## t-ZrO₂, vanadium-for-zirconium substitution
DFT-HSE06 results
remark: a charge may not be stable; this method missed its lab check on levels
ZPL position for hole capture by a center of charge -1: 2.89 eV
E_rel (h⁺ capture at q = -1): 1.37 eV
average vibrational quantum for hole capture by a center of charge -1: 62 meV
lower limit on the Huang–Rhys factor for hole capture by a center of charge -1: 22.3
classical hole capture barrier from the configuration coordinate diagram (initial charge -1): 0.42 eV
emission peak energy for radiative hole capture in charge state -1: 1.51 eV

## 3C-SiC in F-43m, cubic, Pd_Si
r2SCAN with HSE06 band edges results
ZPL position for hole capture by a center of charge 0: 1.23 eV
E_rel (h⁺ capture at q = 0): 0.24 eV
average vibrational quantum for hole capture by a center of charge 0: 78 meV
lower limit on the Huang–Rhys factor for hole capture by a center of charge 0: 3.0
classical hole capture barrier from the configuration coordinate diagram (initial charge 0): 1.04 eV
spectral width of the emission at T = 300 K (h⁺ capture, initial q = 0): 0.34 eV